[rev-vdW-DF2] 2H-SnS2 (P-3m1): theoretical energy gap = 1.15 eV; vs lab value: band gap 2.2 eV (298 K, direct)
[hybrid DFT (HSE06)] SnS2O8 (C2/m), at 3 GPa: theoretical energy gap = 4.82 eV
[DFT (r2SCAN)] Cd4SSe2Te (P4/mmm), at 1.5 GPa: theoretical energy gap = 0.00 eV
[vdW-DF-cx] PbSrPBr (R3m), +1% uniaxial strain along [1-100]: theoretical energy gap = 1.43 eV
[hybrid DFT (HSE06)] BaZnAsF (P4/nmm): theoretical energy gap = 1.07 eV
[hybrid DFT (HSE06)] Sc9Al3SO2 (P-3m1), on the lattice of Y9Al3SO2: theoretical energy gap = 0.00 eV
[rSCAN] simple cubic antimony: theoretical energy gap = 0.00 eV; vs lab value: Sb (amorphous): band gap 0.1 eV
[hybrid DFT (HSE06)] Pb2HgSnTeSe3 (Pm), at 3 GPa: theoretical energy gap = 0.00 eV
[OFR2] Zr12AlGaO2 (R-3), +1.5% biaxial strain in the (0001) plane, other dimensions held: theoretical energy gap = 0.00 eV
[hybrid DFT (HSE06)] LaPdAl5 (P4/mmm): theoretical energy gap = 0.00 eV
[DFT (r2SCAN)] CdMgSTe (I-4m2): theoretical energy gap = 0.00 eV
[MS2] TaReS2Se2, sheet: theoretical energy gap = 1.28 eV
[BEEF-vdW] MgZrZn (P4/nmm): theoretical energy gap = 0.00 eV
[DFT (LDA)] Cu3AsSeS3 (Amm2): theoretical energy gap = 0.00 eV
[hybrid DFT (HSE06)] L10 TiIr, -0.8% uniaxial strain along [001]: theoretical energy gap = 0.00 eV; vs lab value: unstrained TiIr (phase not stated): band gap 0 eV (a metal, no gap)
[hybrid DFT (HSE06)] alpha-titanium, +4.5% shear strain between [0001] and [11-20]: theoretical energy gap = 0.00 eV; vs lab value: unstrained Ti (P63/mmc): band gap 0 eV (a metal, no gap)
[mBEEF] C8H18N2Se4 (C2/m), on the lattice of C8H18N2S4: theoretical energy gap = 1.71 eV
[HSE06@PBE] Hg2SO4 (P2/c), +2.4% biaxial strain in the (001) plane, other dimensions held: theoretical energy gap = 2.91 eV
[DFT (PBEsol)] Ti3V3CN5 (P3m1): theoretical energy gap = 0.00 eV
[HSE12] Fe3Cu4 (R3): theoretical energy gap = 0.00 eV
[PBEsol+DMFT] Pd9Ni2Se (P4/mmm): theoretical energy gap = 0.00 eV
[vdW-DF-cx] CdZn4Se3Te2 (Cm), +0.8% biaxial strain in the (001) plane: theoretical energy gap = 0.61 eV
[DD-RSH-CAM] CdBe2HgS4 (I-42m): theoretical energy gap = 2.96 eV
[DD-RSH-CAM] CSe2 (carbon diselenide) (P42/mnm), at 4 GPa: theoretical energy gap = 2.28 eV